tetragonal NdZn11 (I41/amd) (temperature: 1070, phases: melt) was studied in r2SCAN, where its density of the melt at 1070 K, by ab initio dynamics equals 6.63 g/cm³, its mean diffusion coefficient of the melt's atoms at 1070 K, by ab initio dynamics equals 2.1 10⁻⁵ cm²/s and its density of states at the Fermi level of the melt at 1070 K, by ab initio dynamics equals 0.33 per eV and atom.